Within HSE06@PBE, InAl2Sb3 (P3m1) (at 3 GPa) is found to have a calculated direct gap Eg,dir of 1.593 eV.
SnSi6Ge7 (R3, #146) (+0.8% biaxial strain parallel to (0001)) was studied in DFT-PBEsol (remark: doubtful), where its electron effective mass m* equals 0.13 m₀.
Within DFT-PBEsol, PtVTe4 (P2/m, #10) (+1.2% biaxial strain parallel to (001)) is found to have a density of states within about 0.2 eV of the Fermi energy of 0.633 states/eV per atom, a spin polarization around the Fermi energy of 49.77 %, a highest spin moment of any atom of 1.590 μ_B, a strain-induced change in total energy of 1.378 meV/atom and an average in-plane normal stress (+ tensile, − compressive) of 0.597 GPa.
Within r2SCAN+rVV10, InCrO3 (Pna21) (+2.4% biaxial strain in the (100) plane) is found to have a calculated band-gap energy of 1.4 eV.
HgCdSTe (P3m1, #156) ([0001] axis strained by +1%, remaining dimensions unchanged) was studied in SevenNet-0+D3(BJ) (machine-learned potential) (remark: without LO-TO splitting), where its top zone-centre optical mode equals 243 cm⁻¹.
Pt6TiSi6 (P6/mmm, #191) (at a pressure of 10 GPa) was studied in SCAN, where its V/N equals 14 Å³/atom.
A freestanding sheet of ScTeCl (-2% uniaxial strain along the shortest lattice vector) was studied in DFT-PBEsol, where its CBM depth below vacuum equals 5.0 eV.
SiSn (I-4m2) was studied in WC, where its density of states within about 0.2 eV of the Fermi energy equals 0.400 states/eV per atom and its average vF equals 12.51 10⁵ m/s.